First-principles data

## amorphous Al2O3 with a surface OH density of 7.2 nm⁻², C atom (bonded to 2 H, N and C; one of 2 alike) of intact adsorbed SiH3(NEt2), adsorption density 0.90 nm⁻²
PBEsol ΔSCF on r2SCAN+rVV10 geometries results
remark: not checked against measurements; one small patch, and a learned potential made the glass; the surface is metastable, as it has a lower form
core-level C 1s binding-energy shift (relative to C bonded to 2 H, N and C in gaseous SiH3(NEt2)): -0.31 eV

## half-monolayer (2×1) phase of O in triply coordinated sites on Mo(110), C atom (bonded to 3 H and Al; one of 2 alike) of intact adsorbed AlMe2Cl, adsorption density 0.89 nm⁻²
r2SCAN ΔSCF on r2SCAN+rVV10 geometries results
remark: not checked against measurements; at best metastable, as a reacted form is lower
C 1s binding energy shift relative to C bonded to 3 H and Al in gas-phase AlMe2Cl, with the work function of the adsorbate-free surface added: -1.52 eV
initial-state part of the C 1s shift (relative to C bonded to 3 H and Al in gaseous AlMe2Cl, after adding the adsorbate-free surface's work function): -0.02 eV
final-state (screening) part of the C 1s shift (relative to C bonded to 3 H and Al in gaseous AlMe2Cl, after adding the adsorbate-free surface's work function): -1.50 eV

## hydroxylated monoclinic HfO2(-111) surface (2.3 terminal OH/nm², 2.3 bridging OH/nm²), C atom (in C5H7O2; bonded to O and 2 C; one of 2 alike) of reacted acetylacetone (enol) (split into C5H7O2 (on Hf) and H (on O)), adsorption density 0.76 nm⁻²
PBEsol ΔSCF on r2SCAN+rVV10 geometries results
remark: not checked against measurements; other products may be lower; less sure, as electrons probably drifted into a level that the hole pulls down
C 1s core-level shift relative to C bonded to O and 2 C in gas-phase Hacac (heavy-atom neighbors at 1.31, 1.38 and 1.49 Å): -0.69 eV

## α-cristobalite SiO2(101) with 4.9 single silanols per nm², C atom (in C2H7HfO3Zn; bonded to 3 H and C) of the adsorbed product of the step Hf-O-H* + ZnEt2 → Hf-O-ZnEt* + C2H6 (earlier: HfCl4 binds at O-H and loses Cl as HCl, then H2O replaces the grafted group's Cl with OH, releasing HCl (three times)), coverage 0.61 per nm²
PBEsol ΔSCF on r2SCAN+rVV10 geometries results
remark: not checked against measurements; the product may have lower forms
core-level C 1s binding-energy shift (relative to C bonded to 3 H and C in gaseous ZnEt2): -0.33 eV

## p(2×2)-O/Ir(111) (0.25 ML, fcc hollow), C atom (bonded to 3 H and N; C-N 1.46 Å; one of 8 alike) of intact adsorbed Ta(NMe2)5, adsorption density 0.98 nm⁻²
r2SCAN ΔSCF on r2SCAN+rVV10 geometries results
remark: not checked against measurements; at best metastable, as a reacted form is lower
C 1s binding energy shift relative to C bonded to 3 H and N in gas-phase Ta(NMe2)5, with the work function of the adsorbate-free surface added: 0.41 eV
initial-state part of the C 1s shift (relative to C bonded to 3 H and N in gaseous Ta(NMe2)5, after adding the adsorbate-free surface's work function): 1.93 eV
final-state (screening) part of the C 1s shift (relative to C bonded to 3 H and N in gaseous Ta(NMe2)5, after adding the adsorbate-free surface's work function): -1.52 eV

## Si3N4(0001) (β phase, NH2: 6.0 nm⁻², NH: 6.0 nm⁻²), C atom (in C9H21O3Ti; bonded to H, O and 2 C; one of 3 alike) of the adsorbed product of the step N-H* + Ti(OiPr)4 → N-Ti(OiPr)3* + iPrOH, adsorption density 0.67 nm⁻²
HSE06 ΔSCF on r2SCAN+rVV10 geometries results
remark: not checked against measurements; the product may have lower forms
core-level C 1s binding-energy shift (relative to C bonded to H, O and 2 C in gaseous Ti(OiPr)4): -1.11 eV

## bare Rh(111), C atom (bonded to 2 O and C) of intact adsorbed acetic acid, coverage 1.01 per nm²
PBEsol ΔSCF on r2SCAN+rVV10 geometries results
remark: not checked against measurements
C 1s core-level shift (CLS) referenced to C with 2 O and one C as neighbors in the free AcOH molecule, with the surface's pre-adsorption work function added: -2.31 eV

## bare Si(100) slab with p(2×2) dimer buckling, C atom (in C5MoO5; bonded to O and Mo; one of 5 alike) of reacted Mo(CO)6 (split into C5MoO5 (on Si) and CO (on Si)), adsorption density 0.85 nm⁻²
PBEsol ΔSCF on r2SCAN+rVV10 geometries results
remark: not checked against measurements; other products may be lower; less sure, as electrons probably drifted into a level that the hole pulls down
core-level C 1s binding-energy shift (relative to C bonded to O and Mo in gaseous hexacarbonylmolybdenum): -1.66 eV

## amorphous InGaZnO4 with 6.9 OH per nm², C atom (in C6H18HfN3; bonded to 3 H and N; C-N 1.47 Å) of the adsorbed product of the step O-H* + Hf(NMe2)4 → O-Hf(NMe2)3* + HNMe2, coverage 0.86 per nm²
PBEsol ΔSCF on r2SCAN+rVV10 geometries results
remark: not checked against measurements; one small patch, and a learned potential made the glass; the surface is metastable, as it has a lower form; the product may have lower forms
C 1s XPS peak shift in binding energy, with C bonded to 3 H and one N in vapor-phase Hf(NMe2)4 set to zero: -0.29 eV

## bare CoSi2(111), ending in a Si-Co-Si trilayer, C atom (bonded to O and S, and to Co of the surface) of intact adsorbed COS, coverage 0.91 per nm²
RPBE ΔSCF on r2SCAN+rVV10 geometries results
remark: not checked against measurements; at best metastable, as a reacted form is lower
C 1s core-electron binding energy shift (ΔCEBE) from the C with bonded neighbours O and S in COS vapour, once the pre-adsorption work function is added to the surface value: -4.50 eV

## hydroxylated (-111) surface of monoclinic ZrO2 with 4.5 bridging OH groups per nm², C atom (in C7H12NOZr; bonded to H, 2 C and Zr; one of 5 alike) of the adsorbed product of the step O-Zr(C5H5)(NMe2)2* + H2O → O-Zr(C5H5)(NMe2)(OH)* + HNMe2 (earlier: ZrCp(NMe2)3 binds at O-H and loses NMe2 as HNMe2), adsorption density 0.75 nm⁻²
PBEsol ΔSCF on r2SCAN+rVV10 geometries results
remark: not checked against measurements; the product may have lower forms
core-level C 1s binding-energy shift (relative to C bonded to H, 2 C and Zr in gaseous ZrCp(NMe2)3): -0.37 eV

## clean (010) face of orthorhombic NiSi (Pnma, shortest axis b), C atom (bonded to 3 H and C; one of 4 alike) of intact adsorbed SiH3(NiPr2), adsorption density 0.89 nm⁻²
PBEsol ΔSCF on r2SCAN+rVV10 geometries results
remark: not checked against measurements; the thin slab distorts; the surface is metastable, as it has a lower form
C 1s core-level shift (CLS) referenced to C with 3 H and one C as neighbors in the free SiH3(NiPr2) molecule, with the surface's pre-adsorption work function added: -0.87 eV

## bare W(110), C atom (in C2H6N; bonded to 3 H and N; one of 2 alike) of the adsorbed product of the step Hf(NMe2)4 → Hf(NMe2)3* + NMe2*, coverage 0.88 per nm²
PBEsol ΔSCF on r2SCAN+rVV10 geometries results
remark: not checked against measurements; the product may have lower forms
BE(C 1s) + Φ(adsorbate-free surface) − BE(C 1s, C bonded to 3 H and N in Hf(NMe2)4 gas): -0.76 eV

## adsorbate-free Ru(0001), C atom (in C4H11OSi; bonded to 3 H and Si) of reacted SiMe3(OEt) (split into C4H11OSi (on Ru) and CH3 (on Ru)), adsorption density 0.99 nm⁻²
r2SCAN ΔSCF on r2SCAN+rVV10 geometries results
remark: not checked against measurements; other products may be lower
core-level C 1s binding-energy shift (relative to C bonded to 3 H and Si in gaseous SiMe3(OEt), after adding the adsorbate-free surface's work function): -1.34 eV
initial-state part of the C 1s shift (relative to C bonded to 3 H and Si in gaseous SiMe3(OEt), after adding the adsorbate-free surface's work function): 0.97 eV
final-state (screening) part of the C 1s shift (relative to C bonded to 3 H and Si in gaseous SiMe3(OEt), after adding the adsorbate-free surface's work function): -2.31 eV

## 4H-silicon carbide, Si on the C site (Si(C)), 4H polytype, charge 0, on the C site with 4 Si at 1.89 Å, atom: C with 4 Si at 1.89 to 1.90 Å, 5.0 Å from the defect
r2SCAN ΔSCF results
remark: such values missed their lab check
ΔE_B(C 1s) relative to the same site in the perfect lattice: 0.07 eV
C 1s XPS chemical shift vs. the mean of all carbon sites in the defect-free crystal: 0.09 eV
initial-state term of ΔE_B(C 1s) (defective minus perfect crystal, same site): 0.10 eV
core-hole screening component of the carbon 1s XPS chemical shift vs. the same crystallographic site in the defect-free crystal: -0.03 eV